First-principles data

At the PBEsol level, the band of the rock of CH3 bonded to N (mixed with the rock of CH3 bonded to C; the higher in wavenumber of 2 such; 3 modes per cell) at the reacting site after the step Si-H* + Hf(NEtMe)4 → Si-Hf(NEtMe)3* + HNEtMe on H-passivated Si(111) surface with one H bonded to each top-layer Si (in-plane cell area of 1.2 nm²) (remark: the product may have lower forms) shows an intensity-weighted average harmonic wavenumber of 1199 cm-1.
At the RPBE at r²SCAN's lattice level, a H–C defect pair (H_i–C_Si) in α-quartz SiO2 [P3221, #154] (charge -1, C1 symmetry, local vibrational mode: the 2nd highest of 6, a bend or wag of H across its bond to C) shows a harmonic frequency ω of 1466 cm-1.